Computed values

Al₄SnO₈ (C2/m, No. 12) by HSE06 → calculated Eg^dir 5.548 eV
D019 Mn₃Ge, -0.75% uniaxial strain along [0001] by HSE06 → minimum optical phonon frequency ω_min at the Γ point (imaginary modes negative) 91.92 1/cm
SrO₄Br₂ (Ccce, No. 68) by PET-OMAD-S+D3(BJ) (machine-learned potential) → minimum optical phonon frequency ω_min at the Γ point (imaginary modes negative) 62.70 1/cm
VRu3O8 (Immm) by HSE06 → average DOS within approximately ±0.4 eV of the Fermi level 0.235 states/eV per atom
Gd₃Te₂Se (P-3m1, No. 164) by LDA (VWN) (remark: not the ground state) → average DOS within approximately ±0.2 eV of the Fermi level 1.812 states/eV per atom, spin polarisation near the Fermi level -74.08 %, maximum atom-resolved spin moment 6.759 Bohr magnetons
Fr₃CsBr₄Cl₄ (Amm2, No. 38) by HSE06 → isotropic aggregate VS 0.858 km s⁻¹, Debye temperature from elastic constants 80.08 K
Ta₂NbIn (P4/mmm, No. 123) by PBEsol → formation enthalpy 0.02 eV atom⁻¹
In2Ga2AsBi3 (Pmm2), on the lattice of In2Ga2AsSb3 by N12 → average DOS within approximately ±0.2 eV of the Fermi level 0.094 states/eV per atom
CdZn₂SeTe₂ (I-4m2, No. 119) by Stillinger-Weber (force field) → minimum optical phonon frequency ω_min at the Γ point (imaginary modes negative) 70.75 1/cm
NiGaSn (F-43m, No. 216) by MS-B86bl → formation enthalpy -0.31 eV atom⁻¹
NaLi2BiBr6 (R-3) by r2SCAN → minimum optical phonon frequency ω_min at the Γ point (imaginary modes negative) 47.09 1/cm, direction-averaged optical dielectric constant 3.529, static refractive index n(0) averaged over directions 1.878, refractive index difference ne − no -0.175
MgO (Pm-3m) by HSE06 → calculated Eg^dir 5.354 eV; vs experiment: MgO (NaCl type, Fm-3m): band gap = 8.0 eV